DFT results

BiSbP2S2 (P1); r2SCAN+D3(BJ); average distance d_avg from Bi to the 2 nearest atoms 2.644 Å
monoclinic Al3BiSb2O6 (C2/m, no. 12); DFT (PBEsol); average distance d_avg from Bi to the 2 nearest atoms 2.381 Å; average distance d_avg from Sb to the 2 nearest atoms 2.336 Å